Calculated properties

* tetragonal K2ZnF2Cl2 (I4/mmm): vdW-DF2 calculated minimum direct energy gap 4.040 eV
* Zr2VRu3Si3 (Amm2): SevenNet-0 (machine-learned potential) mean atomic volume 15 Å^3/atom
* orthorhombic Fe2SiP (Pmc2_1), spins ferromagnetic: DFT-PBEsol calculated E_gap 0.0 eV
* orthorhombic InAl2As3 (C222), -0.8% uniaxial strain along [010]: HSE06@PBE calculated minimum direct energy gap 1.841 eV
* tetragonal Ba2RuNbO6 (P4/mmm), +2.4% biaxial strain in the (110) plane, other dimensions held: MACE-MPA-0 (machine-learned potential) E_strain 16.23 meV atom⁻¹, mean in-plane normal stress in the tension-positive convention 7.294 GPa
* tetragonal CaSn2ZnO4 (I4mm), +2% biaxial strain in the (001) plane, other dimensions held: PBE+D3(BJ) average nearest-neighbor distance 2.106 angstrom, smallest first-neighbour distance of zinc 2.014 angstrom, longest Zn bond length in the first coordination shell 2.014 angstrom
* Hf2SnSiO8 (Cmm2), +1.5% biaxial strain in the (010) plane: DFT-PBE electron effective mass 0.42 m_e
* rhombohedral CaAgScN2 (R3m): DFT-PBE (remark: doubtful: it includes the strain energy of another functional's geometry) ΔHf -0.5 eV atom⁻¹